According to MACE-MPA-0 (machine-learned potential), MoCr2Ge [Ama2] (biaxially strained by -3% in the (010) plane) has an E_strain of 29.20 meV atom⁻¹ and a mean in-plane stress σ_∥ (positive = tensile) of -12.44 GPa.